{"compound": "BaMnO₂", "space_group": "Imma, No. 74", "method": "r²SCAN", "bulk modulus [GPa]": 82}
{"compound": "Cu2Cr3S5", "space_group": "P6/mmm", "method": "r²SCAN", "formation energy [eV/atom]": -0.47}
{"compound": "ZrZnBi₂", "space_group": "I4/mcm, No. 140", "method": "r²SCAN+rVV10", "magnetic moment [μB/atom]": 0.00}
{"compound": "AlB2-type niobium diboride", "system": "plane: (0 0 1), along: 1 0 0", "method": "r²SCAN", "ideal shear strength of the (001) planes along a [GPa]": 33.5, "shear strain at the peak stress [%]": 35}
{"compound": "SrCaMoTe₄", "space_group": "P1̄, No. 2", "method": "r²SCAN", "density [g/cm³]": 5.36, "energy above competing phases [meV/atom]": 73, "cohesive energy [eV/atom]": 3.85, "states at Fermi level [per eV per atom]": 0.11}
{"compound": "La₂MgPtSe₅", "space_group": "Pnma, No. 62", "method": "r²SCAN+rVV10", "density [g/cm³]": 7.00, "energy above competing phases [meV/atom]": 16, "cohesive energy [eV/atom]": 5.03}
{"compound": "Ba3Mo2As4", "space_group": "C2/m", "method": "r²SCAN", "density [g/cm³]": 5.67, "energy above competing phases [meV/atom]": 36, "cohesive energy [eV/atom]": 4.15, "states at Fermi level [per eV per atom]": 0.50}
{"compound": "ZnAl₃O₅", "space_group": "P2₁/m, No. 11", "system": "non-spin-polarized", "method": "r²SCAN", "formation energy [eV/atom]": -2.89}